{"formula": "SrTiSn3", "sg": "P63/mmc, hexagonal", "case": "Nb on the Ti site (Nb_Ti), 1-in-6 replacement", "xc": "r2SCAN", "density of states within about 0.4 eV of the Fermi level [states/eV per atom]": 0.505}
{"formula": "Ca3Pd9B2Ge", "sg": "P-3m1", "case": "S substituting for B, 1 in 4", "xc": "HSE06", "density of states within about 0.4 eV of the Fermi level [states/eV per atom]": 0.266}